First-principles data

1. Ba₂ZnGaN in #11: r2SCAN+rVV10 minimum Zn–N interatomic distance 1.92 Å, minimum Zn–Ga interatomic distance 2.59 Å, minimum Ba–N interatomic distance 2.70 Å
2. Ca₃Cd(CO₃)₄ in #155: r2SCAN ΔE(VB1–VB2) 0.00 eV
3. CsPd₂Hg in #166: r2SCAN R at λ = 450 nm 42 %, R at λ = 550 nm 42 %, R at λ = 633 nm 43 %, R at λ = 650 nm 43 %
4. LaCoRuGe₂ in #119: r2SCAN formation energy from the elements -0.61 eV/atom